First-principles data

[HISS] bixbyite In2O3 (Ia-3), Br dopant on an O site, overall spin moment 1 μB when the defect charge is +2, 0 μB when it is +1 (remark: the host also self-traps holes; such barriers missed their lab check, and real ones can be far lower): classical barrier for hole capture at charge state +1 (configuration-coordinate diagram) = 0.05 eV, E_b (Marcus), hole capture, q = +1 = 0.05 eV